First-principles data

The Oᵢ⁰ defect in monoclinic MnSb₄Se₇ in C2/m, no. 12 (36-atom cell) was studied in BEEF-vdW (remark: not the ground state; doubtful: the moment doesn't fit the electron count, so bands are partly filled on this k-mesh), where its net spin moment of the cell equals 13.5 μB and its largest spin moment on one atom equals 4.178 μB. The (110) surface of BaTiV2O8 in C2/m (14.1 Å film) was studied in SCAN+rVV10, where its electron affinity equals 3.94 eV. Within HSE06, the (001) surface of KLiCu2Br4 in I222 (8.3 Å film) is found to have an electron affinity of 2.59 eV. A nanosheet of monoclinic NbOBr₂ in C2, no. 5 (1 layer) was studied in rVV10, where its formation energy equals -1.78 eV/atom. The (110) facet of tetragonal Fe₃Co₂Pd in P4/mmm, no. 123 (5.8 Å film) was studied in PBEsol, where its net magnetic moment equals 2.07 μB/atom. Experimentally, La2SiO5 (P21/c) has an optical gap of 4.94 eV (undoped, indirect Tauc plot, diffuse reflectance). The Fe_Si defect in monoclinic La₂SiO₅ (1 in 4) was studied in PBEsol (remark: doubtful: two programs disagree under PBEsol), where its theoretical widest gap near the Fermi level equals 1.063 eV. The H_O defect in scheelite-type SrMoO₄ in I4₁/a, no. 88 (2.5% H) was studied in r2SCAN (remark: doubtful: differences from other cells or methods may come from unequal k-meshes, smearings or other settings), where its largest spin moment on one atom equals 0.451 μB. Within r2SCAN, the Sn_As defect (site 2 of 2) in tetragonal Ti₃Ni₄As₄ in I-42m, no. 121 (1 in 12) is found to have a lattice constant a of 5.613 Å, a lattice constant c of 11.06 Å, a mean distance from the doped site to its 4 nearest neighbours of 2.543 Å and a change in volume per atom of 1.468 %. Within MACE-MPA-0 (machine-learned potential), cubic LaO in I-43m, no. 217 is found to have a formation energy of -2.87 eV/atom. Within r2SCAN+rVV10, a neutral Y vacancy in Y2Ni2O7 in Fd-3m (44-atom cell) is found to have a net spin moment of the cell of 3 μB and a largest spin moment on one atom of 0.442 μB. The Pd_Ru defect in tetragonal YRuIrSi₂ in I-4m2, no. 119 (20% Pd) was studied in PBEsol, where its density of states within about 0.4 eV of the Fermi level equals 0.363 states/eV per atom. tetragonal LaYBi in P4/nmm, no. 129 was studied in HSE06, where its volume equals 32.5 Å³/atom. Within HSE06, orthorhombic CaMn₂NP in Cmcm, no. 63 (remark: doubtful: it includes the strain energy of another functional's geometry) is found to have a formation energy of -0.46 eV/atom. Within HSE06, the As_Si defect in orthorhombic Ti₅Si₂Bi in Fmmm, no. 69 (1 in 8) is found to have a substitution energy of -0.57 eV. Within PBEsol, rhombohedral PtAg₄ in R-3m, no. 166 is found to have a density of states within about 0.4 eV of the Fermi level of 0.324 states/eV per atom. Within MS-PBEl, a neutral H interstitial in Sr3Ir4Sn4 in I-42m (33-atom cell, from the pure elements) (remark: doubtful: it includes the strain energy of another functional's geometry) is found to have a formation energy of 0.06 eV.